Computed values

When VCo2NiSi2 (Pmc21) is calculated with SevenNet-0 (machine-learned potential), the compression modulus is 189 GPa.

We ran DFT-r2SCAN on Ag3BO3 (R32) (+2.4% uniaxial strain along [0001]) and found that its theoretical band gap is 0.00 eV.

When HfVSe₄ (Pc) ((001)-plane biaxial strain: -0.75%) is calculated with DFT-PBEsol, the largest Se–ligand distance in the first coordination shell is 2.851 Å and the out-of-plane strain ε⊥ for the (001) orientation is 0.733 %.

When ScGa₃N₄ (P6̄m2) (at p = 1.5 GPa) is calculated with DFT-PBE, the volume per atom is 11.8 Å3/atom.